| Crystal | Symmetry | Functional | Minimum optical phonon frequency ω<sub>min</sub> at the Γ point (imaginary modes negative) [cm⁻¹] | Mean high-frequency relative permittivity |
|---|---|---|---|---|
| trigonal CuLiCl<sub>2</sub> | No. 156 | PBE | 55.06 | 3.432 |